DFT results

amorphous In-Ga-Zn-O (In:Ga:Zn = 1:3:6), O atom (bonded to 1 In, 1 Ga and 1 Zn; 3.62 Å from the defect) at an O vacancy holding one H (charge +1; as H on metal; the missing O was bonded to 1 Ga and 2 Zn; nearest metals Ga at 1.8 Å, Zn at 1.9 Å, Zn at 2.3 Å, Zn at 2.6 Å and Ga at 3.3 Å) by LAK on r²SCAN geometries (remark: such values missed their lab check; a learned potential made the glass) -> ¹⁷O quadrupole coupling constant (C_Q) 4.80 MHz
gaseous SiH(OH)2, name: hydridodihydroxosilicon by binary-encounter-Bethe (BEB) theory on Hartree-Fock orbitals with an ωB97M-V threshold (remark: not checked against measurements) -> peak electron-impact total ionization cross section (TICS) 6.71 Å², electron kinetic energy at the ionisation cross-section peak (E_peak) 82 eV
initially bare Ru(0001), after adsorbing 4.0 O per nm², 0.76 nm² cell by r²SCAN+rVV10 -> mean Bader charge (added O bonded to 3 Ru, in an hcp hollow) -0.93 e, mean O-Ru bond length (added O bonded to 3 Ru, in an hcp hollow) 1.999 Å
thermal ALD of Mo3Si on Si-terminated Mo3Si(110) from MoCl5, then Si2Cl6, then H2, doses: 10 Pa for 2 s then 100 Pa for 10 s then 100 Pa for 10 s, with 5 s purges by a mean-field microkinetic model on optB88-vdW//rev-vdW-DF2 (worse than guessing on published processes) (remark: this model missed its lab check; some by-products' volatility is assumed; no growth of Mo3Si; that may be false, as this functional puts deposition too far uphill) -> net GPC (Mo, 100 °C) 0.00 atoms/nm², net GPC (Si, 100 °C) 0.00 atoms/nm²
amorphous InGaZnO4 (cooled at 3 K/ps), Zn atom (bonded to 4 O; 3.97 Å from the defect) at an O vacancy (charge 0; the missing O was bonded to 3 Ga; nearest metals Ga at 1.7 Å, Ga at 1.9 Å, Ga at 2.4 Å, Ga at 2.8 Å and Zn at 3.3 Å) by HSE06 on r²SCAN geometries (remark: such values missed their lab check; a learned potential made the glass) -> ⁶⁷Zn quadrupolar coupling constant C_Q 31.7 MHz
glassy Ga2O3, O atom (bonded to 3 Ga; 3.67 Å from the defect) at an O vacancy holding one H (charge -1; as H on metal; the missing O was bonded to 3 Ga; nearest metals Ga at 1.6 Å, Ga at 1.6 Å, Ga at 2.1 Å, Ga at 3.3 Å and Ga at 3.4 Å) by r2SCAN (remark: such values missed their lab check; a learned potential made the glass; metals trap two of the electrons, and in HSE06 such forms are almost never as stable as charge +1) -> ¹⁷O quadrupole coupling constant (C_Q) 5.99 MHz, EFG asymmetry parameter η 0.80
gaseous InMe2(vinyl), name: dimethyl(vinyl)indium by ωB97M-V without VV10//ωB97X-D3(BJ) (remark: not checked against measurements) -> static isotropic electronic polarizability α_iso 13.3 Å³
gas-phase reaction BiMeCl2 → BiCl2 + Me by r²SCAN-D4//PBE0-D3(BJ) (remark: not checked against measurements) -> bond dissociation enthalpy (BDE) at 298 K 192.5 kJ mol⁻¹
Mo (110), bare, reaction Ru(EtCp)2 → Ru(EtCp)* + EtCp* (Ru(EtCp)2 = bis(ethylcyclopentadienyl)ruthenium) at a full inhibitor layer of acetylacetone (enol) (bound by Hacac → C5H7O2* + ½ H2; 3.3 per nm²), 1.54 nm² supercell, gas pressure 10 Pa by transition-state theory on r²SCAN+rVV10 (remark: not checked against measurements; a surface atom is drawn up, over an unknown barrier; from a constrained structure, not a true saddle; the final products' energy is unknown; with estimated vibrations) -> log10 of the site-normalised net rate (s⁻¹) at 150 °C, parallel reactions not considered -71.9, log10 of the site-normalised net rate (s⁻¹) at 250 °C, parallel reactions not considered -58.5, log10 of the site-normalised net rate (s⁻¹) at 350 °C, parallel reactions not considered -49.3
Cu substituting for Al at the Σ5 (310)[001] symmetric tilt grain boundary in L12 Al3Sc, 0.95 solute atoms per nm² by r2SCAN -> min. Cu-Al interatomic distance, d_min 2.55 angstrom, min. Cu-Sc interatomic distance, d_min 3.09 angstrom, additional expansion perpendicular to the boundary plane vs. the clean boundary -0.05 angstrom
CH3O adsorbed on Co/Si-terminated CoSi2(110) by rev-vdW-DF2 -> net Bader charge of the adsorbate -0.88 e, adsorption-induced work function change at a coverage of one adsorbate per 1.21 nm² -0.54 eV, highest unscaled harmonic adsorbate frequency ω_max 3051 cm^-1
cubic BAs, Mo atom occupying a B lattice site (Mo_{B}), charge state -1, free-carrier scattering neglected, defect concentration 1 × 10²⁰ cm⁻³ by PBEsol (partly with r²SCAN force constants) + T-matrix and Boltzmann transport (remark: the same calculation in r2SCAN missed its lab check on dopants that give free carriers; from a small supercell, whose images affect the defect strongly) -> reduction in lattice thermal conductivity at 300 K 90 %, excess thermal resistivity at 300 K 7.1 m K/kW
gaseous RuH(PF3)3, name: hydridotris(trifluorophosphine)ruthenium by ωB97X-D3(BJ) -> zero-point energy correction 1.096 eV
atomistic model 2 of the all-amorphous HfO2-on-SiO2 stack, Hf atom (bonded to 6 O at 2.01 to 2.30 Å; 6.1 Å into the amorphous HfO2 from the interface) in a stack by PBEsol ΔSCF on HSE06 geometries (remark: atoms' shifts narrowly missed their lab check; one small model of the interface; the frozen core made Hf's shifts 21% too large in test molecules) -> ΔEB(Hf 4f) referenced to the average line position inside the a-HfO2 layer 0.12 eV, initial-state Hf 4f core-level shift with respect to the average line position inside the a-HfO2 0.10 eV, Hf 4f binding-energy shift due to final-state effects (reference: average line inside the amorphous HfO2 film) 0.02 eV
otherwise hydrogen-covered silicon (001)-(2×1) surface with SB steps in the nonrebonded configuration, reaction SiH2Cl* + H* → SiH2* + HCl(g) (elimination from an adsorbed fragment; the group's Cl leaves with the other site's H) at two neighbouring atoms of a step's edge (Si-SiH2Cl and Si-H), 4.73 nm² surface cell by HSE06-D3(BJ)//r²SCAN+rVV10 with a CCSD(T) cluster correction (remark: not checked against measurements; a lower path may exist) -> energy barrier 3.27 eV
isolated neutral H–Mn atom pair, lowest electronic state found, unrestricted calculation by scalar-relativistic r²SCAN -> net unpaired electron count at an internuclear distance of 0.25 Å 4, net unpaired electron count at an internuclear distance of 0.3 Å 4, net unpaired electron count at an internuclear distance of 0.35 Å 4, net unpaired electron count at an internuclear distance of 0.4 Å 4, net unpaired electron count at an internuclear distance of 0.45 Å 4, net unpaired electron count at an internuclear distance of 0.5 Å 4
gas-phase reaction between SiH3N(CH3)2 and atomic Cl yielding SiH2N(CH3)2 and HCl by abstraction by ωB97M-V on a saddle from the learned potential OrbMol-v2 (remark: not checked against measurements; DFT didn't confirm this saddle) -> doublet transition-state energy without ZPE, relative to the free reactants -3.0 kJ mol⁻¹
the gas-phase insertion WH2Cp2 + SiCl2 → WH(SiHCl2)Cp2 by ωB97X-D3(BJ) -> length of the first reactant's tungsten–hydrogen bond undergoing reaction 1.70 angstrom, Mayer bond order of the first reactant's reacting tungsten–hydrogen bond 0.90, Hirshfeld charge of W in the first reactant 0.17 e
WSi2(112) surface (I4/mmm), outer planes as cut: Si/Si/W/Si at depths of 0.0/0.7/1.3/2.0 Å, axes: 3.2 × 3.2 × 7.9 Å by optB88-vdW//rev-vdW-DF2 (remark: not checked against measurements) -> surface formation energy (at mid-range chemical potentials) 2.06 J/m2
C-type Y2O3, vacancy on the Y sublattice (V_{Y}), charge -2, spin 1/2, on the Y site with 6 O at a mean 2.28 Å, about C1 symmetry, nucleus: Y with 6 O at 2.24 to 2.30 Å, 4.37 Å from the atom with the most spin by HSE06 (remark: this charge is never the stable one; the isotropic part lacks core polarization) -> smallest-magnitude principal component of A(⁸⁹Y) -0.87 MHz, intermediate-magnitude principal component of A(⁸⁹Y) -0.90 MHz, ⁸⁹Y hyperfine A-tensor eigenvalue of largest magnitude -1.68 MHz
B1 ZrN by rev-vdW-DF2 (remark: not checked against measurements) -> formation energy -1.92 eV per atom; vs lab value: formation enthalpy -88 kcal/mol (rock-salt, 298 K)
m-ZrO2 (001) slab in vacuum (P21/c, 2 cation layers), O → 2 F substitution, 2 per 27 Å² on each side by one-shot HSE06 on r²SCAN+rVV10 orbitals and geometries (remark: not checked against measurements; the k-mesh can miss a band edge) -> electron affinity from the bulk CBM, averaged over both surfaces 5.13 eV
gaseous CuF2, name: copper difluoride by ωB97X-D3(BJ) -> Hirshfeld partial charge on copper 0.85 e, partial charge per F atom (Hirshfeld) -0.43 e, integrated spin density on the Cu atom (Hirshfeld partitioning) 0.89, Hirshfeld Nα − Nβ for each F atom 0.06
gas-phase dissociation AlMe(NHMe) → AlMe + NHMe by ωB97M-V//ωB97X-D3(BJ) (remark: not checked against measurements) -> ΔE_diss(0 K) 2.51 eV